DFT results

| Formula | Functional | Remark | d_TS(Si-H), breaking bond [Å] | ν‡ (magnitude of the imaginary frequency, fixed slab) [cm⁻¹] | Bader charge on the adsorbate in the transition state (net) [e] | Zero-point vibrational energy correction to the forward reaction barrier [eV] |
|---|---|---|---|---|---|---|
| the reaction SiHCH3* → SiCH3* + H* on Si/Ti-terminated C54-TiSi2(131) (axes a < b < c) | rev-vdW-DF2 | - | 2.17 | 582 | -0.52 | -0.07 |
| SiH3CH3(ads) → SiH2CH3(ads) + H(ads) on tetragonal MoSi2(110) (Mo/Si termination) | rev-vdW-DF2 | an earlier saddle may be higher | 2.31 | 119 | -0.42 | -0.02 |